First-principles data

Hf2ZrIn (P4/mmm) | GGA-PBEsol (remark: without LO-TO splitting) | top optical phonon: 179 cm⁻¹
MgZnHg2S4 (I-42m) | HISS (remark: without LO-TO splitting) | top optical phonon: 338 cm⁻¹
Ba2TaO4 (I4/mmm), at 4 GPa | SevenNet-0 (machine-learned potential) (remark: without LO-TO splitting) | top optical phonon: 508 cm⁻¹
Mg2Cu3S4Te (R3m), uniaxial [0001] strain of +1.5% | PET-OMat-S (machine-learned potential) (remark: without LO-TO splitting) | top optical phonon: 391 cm⁻¹